DFT results

According to r²SCAN, a (110)-oriented surface of face-centered cubic samarium metal (top layer half a plane of Sm, then Sm) has a direction-averaged surface stress (tensile positive) of 1.1 N/m.
At the r²SCAN level, a (101)-oriented surface of Pd2RuY3 [P4/mmm] (top layer YPd, then YRu) shows a direction-averaged surface stress (tensile positive) of 0.9 N/m.
At the r²SCAN level, the (100) surface of Tb3NiSi2 [Pnma] (ending in Si over Tb) shows a direction-averaged surface stress (tensile positive) of 1.3 N/m.
At the r²SCAN+rVV10 level, the (101) surface of Ca10Bi4O3 [I4/mmm] (ending in half a plane of CaO over Ca, CaO and Ca) shows a direction-averaged surface stress (tensile positive) of 1.4 N/m.
At the r²SCAN level, a (121)-oriented surface of Sn4Ag4Ho3 [Immm] (top layer Ag, then Sn) shows a direction-averaged surface stress (tensile positive) of 1.3 N/m.
According to r²SCAN+rVV10, a (01-11)-oriented surface of Bi2Se [P-3m1] (top layer Se, then Bi) has a direction-averaged surface stress (tensile positive) of 0.2 N/m.
According to r²SCAN, a (100)-oriented surface of Ti4GeSi3 [P21/m] (top layer 2 Ti, then GeSi) has a direction-averaged surface stress (tensile positive) of 1.4 N/m.
At the r²SCAN+rVV10 level, a (001)-oriented surface of In2Te [Cmcm] (top layer In2Te, then In2Te) shows a direction-averaged surface stress (tensile positive) of 0.7 N/m.
At the r²SCAN level, a (10-10)-oriented surface of Pd2YBaAs2 [P-3m1] (top layer PdAs, then BaY) shows a direction-averaged surface stress (tensile positive) of 0.5 N/m.
According to r²SCAN, a (010)-oriented surface of YB2C [Pbam] (top layer B, then B and C) has a direction-averaged surface stress (tensile positive) of 1.6 N/m.
At the r²SCAN level, a (001)-oriented surface of InAu3Ca3 [Pnma] (top layer CaAu, then Au) shows a direction-averaged surface stress (tensile positive) of 0.5 N/m.
According to r²SCAN+rVV10, a (10-10)-oriented surface of Cd2YbSb2 [P-3m1] (top layer Cd (out of CdSb), then Sb (out of CdSb) and Yb) has a direction-averaged surface stress (tensile positive) of 1.2 N/m.
According to r²SCAN, a (100)-oriented surface of Al11Cr4 [P-1] (top layer half a plane of Al, then Al and 2 Al) has a direction-averaged surface stress (tensile positive) of 0.6 N/m.
At the r²SCAN level, a (100)-oriented surface of Ir3Ge7 [Im-3m] (top layer Ir (out of IrGe4), then half a plane of Ge, 4 Ge (out of IrGe4) and Ir4Ge4) shows a direction-averaged surface stress (tensile positive) of 0.8 N/m.
According to r²SCAN, a (10-10)-oriented surface of PdNiSi [P-62m] (top layer Pd, then Si) has a direction-averaged surface stress (tensile positive) of 0.9 N/m.
At the r²SCAN level, a (021)-oriented surface of MgY2 [Cmcm] (top layer Mg, then Y) shows a direction-averaged surface stress (tensile positive) of 1.2 N/m.
According to r²SCAN+rVV10, a (010)-oriented surface of Al2KBr7 [P21/c] (top layer 2 Br, then KBr2) has a direction-averaged surface stress (tensile positive) of -0.1 N/m.
According to r²SCAN, a (001)-oriented surface of Sn3CaBa [Cmce] (top layer half a plane of Ba, then BaSn) has a direction-averaged surface stress (tensile positive) of 0.4 N/m.
According to r²SCAN, a (100)-oriented surface of Cr2FeSe4 [C2/m] (top layer half a plane of Fe, then Se) has a direction-averaged surface stress (tensile positive) of -0.3 N/m.
At the r²SCAN level, a (301)-oriented surface of Ni8Fe [I4/mmm] (top layer Ni8Fe, then Ni8Fe) shows a direction-averaged surface stress (tensile positive) of 2.3 N/m.
According to r²SCAN, the (131) surface of Sc5Se6 [C2/m] (ending in Sc5Se6 over Sc5Se6) has a direction-averaged surface stress (tensile positive) of 1.3 N/m.
According to r²SCAN, a (100)-oriented surface of InCu4Y [F-43m] (top layer half a plane of Y, then 2 Cu) has a direction-averaged surface stress (tensile positive) of 1.4 N/m.
At the r²SCAN level, a (101)-oriented surface of Zn2CaSi2 [I4/mmm] (top layer half a plane of Ca, then Zn) shows a direction-averaged surface stress (tensile positive) of 1.0 N/m.
At the r²SCAN level, a (001)-oriented surface of CuZn2As2O8 [P-1] (top layer O, then O and Zn) shows a direction-averaged surface stress (tensile positive) of 0.7 N/m.
According to r²SCAN+rVV10, the (110) surface of AsTe [Fm-3m] (ending in AsTe over AsTe) has a direction-averaged surface stress (tensile positive) of 0.4 N/m.
According to r²SCAN, the (010) surface of RbLaNb2O7 [Imma] (ending in half a plane of Rb over O) has a direction-averaged surface stress (tensile positive) of -0.5 N/m.
At the r²SCAN level, the (210) surface of NiSbS [P213] (ending in 2 Sb over Ni) shows a direction-averaged surface stress (tensile positive) of 0.7 N/m.
According to r²SCAN, the (114) surface of La3Ag4Si4 [Immm] (ending in Si over Si and LaAg) has a direction-averaged surface stress (tensile positive) of 0.6 N/m.
At the r²SCAN+rVV10 level, a (001)-oriented surface of Pb2KBr5 [I4/mcm] (top layer half a plane of K, then 2 Br) shows a direction-averaged surface stress (tensile positive) of -0.1 N/m.
At the r²SCAN level, a (021)-oriented surface of Sn2Lu [Cmcm] (top layer Sn, then Sn and Lu) shows a direction-averaged surface stress (tensile positive) of 1.2 N/m.
According to r²SCAN, the (012) surface of Ti3W [P21/m] (ending in Ti3W over Ti3W) has a direction-averaged surface stress (tensile positive) of 1.6 N/m.
At the r²SCAN level, a (001)-oriented surface of MnSmSi [P4/nmm] (top layer Sm, then Si) shows a direction-averaged surface stress (tensile positive) of 1.4 N/m.